Computed values

According to optB88-vdW//r2SCAN+rVV10, the reaction [C2H5O]* + MoF6 → F* + [C2H5O]MoF5 at a full inhibitor layer of ethanol (bound by EtOH → C2H5O* + ½ H2; 6.7 per nm²) on bare tungsten(110) (supercell area of 1.48 nm²) (remark: not checked against measurements) has a ΔE_rxn (separated reactants → adsorbed products) of -1.24 eV and an energy of the separated products relative to the separated reactants of -0.23 eV.